Computed values

Task: estimate the r²SCAN molecular dynamics result for one impact of a neutral 25 eV H atom on amorphous SiO2 covered with Si-CH3 at 4.1 per 100 Å² (incident along the normal, on a line that passes 0.98 Å from H 1.2 Å above the top and 1.54 Å from H 1.4 Å above the top, slab at 0 K) (remark: one trajectory, not a mean; a learned potential made the glass).
Answer: maximum E_recoil over all C atoms of the slab 0.02 eV and maximum E_recoil over all H atoms of the slab 0.03 eV